C2H6/Si0.5Ge0.5(100) adsorption system, clean p(2×2) substrate with buckled dimers, molecular adsorbate, areal density 0.82 nm⁻²
functional: r2SCAN+rVV10
remark: one random arrangement of the alloy
shortest nonbonded distance from adsorbate H to surface Si: 2.56 Å
largest change in C-H bond length on adsorption: 0.009 Å
largest change in C-C bond length on adsorption: -0.002 Å

quartz (SiO2) [P3_221, no. 154], Sc_Si, charge +1, spin 1, about C1 symmetry, nucleus: O with 1 Si at 1.66 Å, with the most spin
functional: DD-PBE0 on HSE06 geometries
remark: a lower, rearranged state exists
isotropic ¹⁷O hyperfine coupling a: -29.4 MHz
axial ¹⁷O hyperfine coupling b (A∥ = a + 2b): -68.4 MHz
quadrupole coupling eQVzz/h of ¹⁷O: -15.7 MHz
net spin on the atom (in its Voronoi cell): 0.960 electrons

underdense amorphous InGaZnO4 of density 5.53 g/cm³, O atom (bonded to 2 In, 1 Ga and 1 Zn at 1.87 to 2.16 Å), melt-quench model no. 1, without defects
functional: LAK on r2SCAN geometries
remark: such values missed their lab check; a learned potential made the glass
quadrupole coupling C_Q of ¹⁷O: -2.21 MHz

gaseous P(OEt)⁺, doublet, cation of: ethoxophosphorus
functional: ωB97X-D3(BJ)
P-O distance: 1.512 Å

capacitor stack at 0 V (film: wurtzite AlN (0001), both electrodes: B-terminated ZrB2 (0001)), single-domain film of 8 cation layers, abrupt interfaces, AlB2-type ZrB2 coherently strained to the film
functional: RPBE on r2SCAN+rVV10 geometries
remark: the same calculation in HSE06 missed its lab check
electron barrier (interface that the polarization points away from): 1.76 eV
electron barrier (interface that the polarization points toward): 3.10 eV
hole barrier (interface that the polarization points away from): 2.62 eV
hole barrier (interface that the polarization points toward): 1.28 eV

BF3 adsorbed on bare Ir(111), coverage 0.98 per nm², intact
functional: rev-vdW-DF2
remark: the same calculation in r2SCAN+rVV10 missed its lab check
adsorption energy (negative if bound): -0.20 eV

a-In2O3, O atom (neighbours In at 2.10 Å (which has 4 O), In at 2.12 Å (5 O), In at 2.21 Å (5 O); 2.67 Å from the defect) at an O vacancy holding one H (charge +1; as H on metal; the missing O was bonded to 3 In; nearest metals In at 2.2 Å, In at 2.2 Å, In at 2.3 Å, In at 3.8 Å and In at 3.8 Å)
functional: HSE06 on r2SCAN geometries
remark: such values missed their lab check; a learned potential made the glass
quadrupole coupling C_Q of ¹⁷O: 5.45 MHz
field-gradient asymmetry η: 0.27

β polymorph of Ga2O3 (C2/m) with 9.5×10²⁰ hydrogen atoms per cm³ in place of 1.67% of its oxygen atoms, neutral impurity under periodic boundary conditions, site surrounded by 3 Ga (1 being tetrahedral), site-symmetry group m (Cs), cell held at the undoped r2SCAN lattice, without spin-orbit coupling
functional: HSE06 on r2SCAN geometries
remark: not checked against measurements; another form is close in energy, and other methods may prefer it
Fermi level above the conduction band edge (undoped host with as many electrons in rigid bands): 1.044 eV
density of states at the Fermi level (undoped host with as many electrons in rigid bands): 1.7e+21 per eV per cm³

amorphous In-Ga-Zn oxide (In:Ga:Zn = 1:3:2), O atom (bonded to 2 Ga and 1 Zn; 3.16 Å from the defect) at interstitial H (charge +1; as a hydroxyl; nearest metals Zn at 2.4 Å, In at 2.5 Å, In at 2.8 Å, Ga at 2.9 Å and Zn at 2.9 Å)
functional: r2SCAN
remark: not checked against measurements; a learned potential made the glass; without the cell's charged background, about 0.2 eV higher per unit of positive charge; with the core hole its sign may differ
initial-state O 1s binding-energy shift (relative to its element's mean in the defect-free film): -0.31 eV
initial-state O 1s binding-energy shift (relative to the same atom without the defect): 0.03 eV

CHCCHC_ad → 2 CHC_ad on Ru(0001)
functional: optB88-vdW//rev-vdW-DF2
remark: the same calculation in rev-vdW-DF2 missed its lab check
activation barrier from the adsorbed reactant: 1.31 eV

amorphous mixed oxide of indium, gallium and zinc in the atomic proportions 2:1:1, O atom (bonded to 2 In and 2 Zn; 2.86 Å from the defect) at an O vacancy holding one H (charge -1; as H on metal; the missing O was bonded to 1 In, 1 Ga and 2 Zn; nearest metals In at 1.8 Å, Zn at 2.0 Å, Zn at 2.3 Å, Ga at 2.7 Å and Ga at 3.5 Å)
functional: HSE06 on r2SCAN geometries
remark: such values missed their lab check; a learned potential made the glass; it may ionize in a larger cell; metals trap two of the electrons, and in HSE06 such forms are almost never as stable as charge +1
quadrupole coupling C_Q of ¹⁷O: 2.42 MHz

slab model of the monoclinic ZrO2 (010) surface (P21/c, free-standing, 6 cation layers), bare 1×2 slab
functional: r2SCAN+rVV10
remark: not checked against measurements; the k-mesh can miss a band edge
ionisation energy (mean of both faces): 8.17 eV
electron affinity (mean of both faces): 4.16 eV
theoretical band gap (counting any surface states): 4.0 eV

aqueous cleavage of the Si-O bond of Si(OH)3-OAl(OH)3⁻ (a cluster model of a silicate of Al) by OH⁻, associative pathway, 3 additional explicit waters, etchant concentration 1 mol/L
functional: ωB97M-V/SMD//B3LYP-D4
remark: this method missed its lab check; continuum solvation is poor at so high a charge; includes the metal's uptake of water; the metal may hold too few waters; forms with a further bridge, which can be much lower, were left out
electronic energy of the reactant complex relative to the separated reactants: -86.8 kJ/mol
electronic energy of the first transition state relative to the separated reactants (Si-O forms): -27.4 kJ/mol
electronic energy of the first intermediate relative to the separated reactants (adduct): -54.6 kJ/mol
electronic energy of the second transition state relative to the separated reactants (H transfer): -13.5 kJ/mol
electronic energy of the second intermediate relative to the separated reactants (adduct): -15.8 kJ/mol
electronic energy of the third transition state relative to the separated reactants (Si-O breaks): -13.0 kJ/mol

the gas-phase dissociative ionization e⁻ + ZrCl3Br → ZrCl2Br⁺ + Cl + 2 e⁻
functional: B2GP-PLYP-D3(BJ)//ωB97X-D3(BJ)
remark: not checked against measurements
thermochemical threshold energy at 0 K: 12.68 eV

clean platinum (111) surface, reaction HfCl4 → HfCl3* + Cl* at a full inhibitor layer of 3-hexyne (bound by hexyne → C6H9* + ½ H2; 3.0 per nm²), less one molecule per cell,, 1.67 nm² supercell
functional: r2SCAN+rVV10
Bader charge of the reacting Pt atom at the transition state: 0.08 e
Bader charge of the reacting Hf atom at the transition state: 2.29 e
Bader charge of the reacting Cl atom at the transition state: -0.46 e

Al0.83Sc0.17N (wurtzite), Y content 8.33% of cation sites, σ = 0, Al36Sc8Y4N48 SQS (one configuration), lowest path found for P reversal of 48 f.u., no constraint on the path
functional: HSE06 on r2SCAN+rVV10 geometries
remark: not checked against measurements
switching barrier: 58.7 meV per formula unit

reaction TiI4* + Al* → TiI3* + AlI* on Al-terminated γ-TiAl(110)
functional: RPBE//rev-vdW-DF2
remark: this method puts whole depositions too far uphill; may include the slab's own magnetism; an adsorbed state has a lower form, perhaps behind a barrier
reaction energy (each species adsorbed separately): -1.93 eV

gas-phase reaction SiH2Cl2 + NH3 → SiHCl2(NH2) + H2
functional: transition-state theory on PBE0-D3(BJ)
remark: not checked against measurements; the barrier from the reactants' complex may be much higher
log10 of the rate per molecule in s⁻¹ under 100 Pa of the co-reactant (200 °C): -11.7
log10 of the rate per molecule in s⁻¹ under 100 Pa of the co-reactant (300 °C): -9.2
log10 of the rate per molecule in s⁻¹ under 100 Pa of the co-reactant (400 °C): -7.3

gas-phase DEA reaction CH2CN + e⁻ → CH2C⁻ + N, parent molecule: cyanomethyl radical
functional: CCSD(T)//ωB97X-D3(BJ)
remark: not checked against measurements
thermochemical threshold energy at 0 K: 5.81 eV

HfZrO4 [Pc, no. 7], (H_i–Ga_Hf) defect complex, polar orthorhombic phase, alternating Hf/Zr (001) layers, charge state -2
functional: r2SCAN
remark: such values missed their lab check
initial-state O 1s binding-energy shift from the perfect crystal (one atom 1.6 Å from the defect's centre): -0.25 eV
initial-state O 1s binding-energy shift from the perfect crystal (one atom 1.7 Å from the defect's centre): -0.32 eV
initial-state O 1s binding-energy shift from the perfect crystal (one atom 2.2 Å from the defect's centre): -0.26 eV
initial-state O 1s binding-energy shift from the perfect crystal (one atom 2.6 Å from the defect's centre): -0.01 eV
initial-state O 1s binding-energy shift from the perfect crystal (one atom 2.7 Å from the defect's centre): -0.29 eV
initial-state O 1s binding-energy shift from the perfect crystal (one atom 3.0 Å from the defect's centre): -0.14 eV

initially bare W(110), after adsorbing 1.2 H per nm², 0.85 nm² cell
functional: r2SCAN+rVV10
remark: from a provisional projection
mean ICOHP of the intact back bonds to W before the modification (surface W bonded to 1 H of the added atoms): -2.60 eV
mean ICOHP of the intact back bonds to W after the modification (surface W bonded to 1 H of the added atoms): -2.49 eV

SiH3N(CH3)2 adsorbate on the Ni/Si-terminated NiSi(111) facet
functional: optB88-vdW//rev-vdW-DF2
remark: the same calculation in rev-vdW-DF2 missed its lab check; some starts fell apart, so it may be short-lived
adsorption energy (negative if bound): -1.24 eV
formation energy (against CH4(g), NH3(g), SiH4(g) and H2(g)): 0.34 eV

amorphous mixed oxide of indium, gallium and zinc in the atomic proportions 3:1:1, O atom (bonded to 2 In and 2 Ga; 3.56 Å from the defect) at an O vacancy holding one H (charge -1; as H on metal; the missing O was bonded to 3 In; nearest metals In at 1.8 Å, In at 1.9 Å, In at 2.1 Å, Ga at 3.5 Å and In at 3.7 Å)
functional: HSE06 on r2SCAN geometries
remark: such values missed their lab check; a learned potential made the glass; it may ionize in a larger cell; metals trap two of the electrons, and in HSE06 such forms are almost never as stable as charge +1
quadrupole coupling C_Q of ¹⁷O: 3.90 MHz

Si, (Pt_Si–As_Si) defect complex, charge 0, spin 1/2, about Cs symmetry, nucleus: Pt with 3 Si at 2.31 to 2.33 Å and 1 As at 2.43 Å, part of the defect and with the most spin
functional: DD-PBE0 on HSE06 geometries
net spin on the atom (in its Voronoi cell): 0.221 electrons